Simulation summary

According to scalar-relativistic r²SCAN, a pair of neutral Hf and Tl atoms in vacuum (classical trajectories on the repulsive branch of the lowest potential curve found, at the stated c.m. energy) (remark: not checked against measurements) has a transport cross section at 100 eV of 5.81 Å², a transport cross section at 300 eV of 3.78 Å², a transport cross section at 1000 eV of 2.24 Å² and a transport cross section at 3000 eV of 1.31 Å².